According to MS2, trigonal Al3PAsSb (P3m1) (remark: doubtful: it includes the strain energy of another functional's geometry) has an energy of formation of -0.5 eV/atom.

At the MACE-MPA-0+D3(BJ) (machine-learned potential) level, In4Ga2P3Sb3 (Cm) (remark: without LO-TO splitting) shows a top optical phonon of 331 cm-1.